Calculated properties

Calculations on MgCd₂Se₂Te in #44 with r2SCAN+rVV10 yield a calculated E_g (direct) of 1.524 eV.
Calculations on W₂OF₈ in #12 (+3.6% biaxial strain in the (001) plane, other dimensions held) with HISS yield a calculated E_g (direct) of 1.755 eV.
With DFT-HSE06, we obtain for CuPt2Zn in I-4m2 a calculated VBM–CBM gap of 0.00 eV.
Calculations on Zn2SnSiO6 in R3 (+3.6% biaxial strain in the (11-20) plane) with DFT-r2SCAN yield a lowest Γ-point phonon frequency excluding acoustic modes (imaginary reported as negative) of 81.93 cm^-1, an average high-frequency dielectric constant of 4.179 and a n_avg (long-wavelength limit, mean over directions) of 2.044.
With DFT (LDA), we obtain for MnIr3 in P4/mmm (+1.5% biaxial strain in the (110) plane) (remark: not the ground state) a DOS near E_F (about ±0.4 eV) of 1.069 states/eV per atom and a largest on-site spin moment of 2.047 μ_B.
Calculations on CsCl-type PdAl with DFT-HSE06 yield a DOS near E_F (about ±0.2 eV) of 0.258 states/eV per atom and a ⟨v_F⟩ of 12.04 10⁵ m/s.
Calculations on ordered Mg₀.₂₅Cd₀.₇₅Se₀.₂₅Te₀.₇₅ in #160 with PET-OMat-S (machine-learned potential) yield a formation energy of -0.62 eV/atom.
With HISS, we obtain for Cs₂LiIrCl₆ (cesium lithium iridium chloride) in #164 a calculated VBM–CBM gap of 4.48 eV.
Calculations on Ba₂BN₂H in #166 with DFT-PBEsol (remark: doubtful) yield an electron effective mass m* of 0.95 m₀.
Calculations on ordered Cd₀.₄Zn₀.₆S₀.₈Se₀.₂ in #44 with DFT-r2SCAN yield a volume per atom of 22.4 Å^3/atom.
Calculations on chalcopyrite CuBS₂ with DFT-PBEsol (remark: without LO-TO splitting) yield a highest optical phonon frequency at Γ of 659 cm^-1.
With DFT-r2SCAN, we obtain for Li₆YLuSb₄ (lithium yttrium lutetium antimonide) in #12 a volumetric mass density of 5.222 g/cm3, a mean nearest-neighbour distance of 2.795 angstrom, a unit-cell edge length a of 16.27 angstrom, a lattice constant b of 4.518 angstrom, a length of lattice vector c of 7.819 angstrom and a β (conventional cell) of 118.7 deg.
Calculations on intermetallic TiIrCoAl in #216 with DFT-r2SCAN yield a DOS near E_F (about ±0.2 eV) of 0.270 states/eV per atom, a ⟨v_F⟩ of 4.583 10⁵ m/s, a spin polarization near the Fermi level of 99.89 % and a largest on-site spin moment of 1.292 μ_B.
With DFT-HSE06, we obtain for Co2RhNi3Mg6 in Immm a volume per atom of 13.7 Å^3/atom.
Calculations on Mg2Y2LuIn in P-3m1 with DFT-HSE06 yield a formation energy of -0.32 eV/atom.
With OFR2, we obtain for intermetallic HfCo₂In in #225 a formation energy of -0.33 eV/atom.
Calculations on intermetallic Ti₂ZnPb in #123 (on the lattice of Ti2ZnGa) with DFT-PBEsol yield a DOS near E_F (about ±0.2 eV) of 0.638 states/eV per atom and a ⟨v_F⟩ of 4.022 10⁵ m/s.
Calculations on SrCaNI in #164 (-0.5% biaxial strain in the (0001) plane) with AM05 yield a volume per atom of 24.2 Å^3/atom.
With DFT-PBEsol, we obtain for intermetallic Ba₂CuAl in #160 an elastic constant C13 of 8.10 GPa, an elastic constant C33 of 13.00 GPa, an elastic constant C44 of 3.00 GPa, an orientationally averaged unscreened plasma frequency of 2.270 eV, a basal-plane Drude plasma energy ħω_p of 2.486 eV and a Drude plasma frequency for light polarized along c of 1.758 eV.
With PET-OMat-S+D3(BJ) (machine-learned potential), we obtain for ordered In₀.₆Ga₀.₄P₀.₆Sb₀.₄ in #160 (+3% uniaxial strain along [1-100], other dimensions held) (remark: without LO-TO splitting) a highest optical phonon frequency at Γ of 338 cm^-1.
With PBE0, we obtain for α-cristobalite GeO2 in P41212 (+3% biaxial strain in the (110) plane, other dimensions held) a calculated E_g (direct) of 6.186 eV. Experimentally, unstrained GeO2 (rutile, P42/mnm) has an optical gap of 5.35 eV (direct-allowed transition).
Calculations on Na₂Ga₂OSe₃ in #5 (-1% uniaxial strain along [010]) with DFT-r2SCAN yield a static ε_r of 9.6.
Calculations on ordered MgBr₀.₅I₁.₅ in #6 (+1.5% uniaxial strain along [010]) with r2SCAN+D3(BJ) yield a calculated VBM–CBM gap of 4.22 eV.
Calculations on w-boron nitride in #186 (+0.5% biaxial strain in the (11-20) plane) with DFT-PBEsol yield a lowest Γ-point phonon frequency excluding acoustic modes (imaginary reported as negative) of 466.9 cm^-1, a Tr(κ_L)/3 at 300 K of 672.9 W m-1 K-1, a lattice thermal conductivity κ_⊥ (normal to c) at 300 K of 691.6 W m-1 K-1, a c-axis phonon thermal conductivity κ_ph at T = 300 K of 635.4 W m-1 K-1 and a direction-averaged lattice contribution to the thermal conductivity at 300 K with every element isotopically pure of 1266 W m-1 K-1. Measurements on unstrained BN (cubic, F-43m) find a thermal conductivity of 600 W/(m K) (polycrystal). Measurements on unstrained BN (hexagonal (α-BN), P63/mmc) find a thermal conductivity of 2.9 W/(m K) (along c). Measurements on unstrained BN (hexagonal) find a thermal conductivity of 3.9 W/(cm K) (polycrystal, in the basal plane, 298 K, compression-annealed pyrolytic, 2.18 g/cm3, 2 deg mosaic spread, steady-state heat flow).